crystal  space group  method  bulk elastic modulus [GPa]
Hg2MgSTe2  P3m1  PET-OMat-S (machine-learned potential)  37
In2Ga4PAs5  Pmm2  PET-MAD-S 1.6 (machine-learned potential)  62
Ga2Cu4ZrSc  P-6m2  PBEsol  128
VFe4AlPb2  R-3m  PBEsol  188
Al3Rh  Pm-3n  PBEsol  146
LuB2C2  I4/mcm  PBEsol  191
IrAl7  Cmmm  PET-MAD-S 1.6 (machine-learned potential)  116
NiTa2Si2  Immm  SevenNet-0 (machine-learned potential)  211